DFT results

β-LiPb by GGA-PBEsol (remark: doubtful) -> energy relative to the P-6m2 order -68.39 meV/atom
ordered MoS0.5Se1.5 in P3m1, No. 156 by GFN1-xTB (tight binding) (remark: doubtful: it relaxed to a cell whose proportions differ from the given one's by over 8%) -> energy relative to the P-6m2 order 7.654 meV/atom
Y2CdSe4 in P3m1, No. 156, P3m1 atomic arrangement with 25% mixed pairs by r²SCAN (remark: doubtful: it includes the strain energy of another functional's geometry) -> energy relative to the P-6m2 order 90.47 meV/atom
TaNbC2 in Imm2 by GGA-PBE (remark: doubtful: it includes the strain energy of another functional's geometry) -> energy relative to the P-6m2 order 0.654 meV/atom
LaIBr in P63mc by optB88-vdW (remark: doubtful: it includes the strain energy of another functional's geometry) -> energy relative to the P-6m2 order -1.064 meV/atom
GeHfO4 in P-3m1, No. 164, P3m1 atomic arrangement with 25% mixed pairs by GGA-PBEsol -> energy relative to the P-6m2 order 93.11 meV/atom
Ni2HgSn in P6mm, No. 183 by GGA-PBE (remark: doubtful: it includes the strain energy of another functional's geometry) -> energy relative to the P-6m2 order 8.895 meV/atom
Ga2SeS in P-3m1, P-3m1 order with 17% unlike pairs by MACE-MPA-0+D3(BJ) (machine-learned potential) -> energy relative to the P-6m2 order -3.049 meV/atom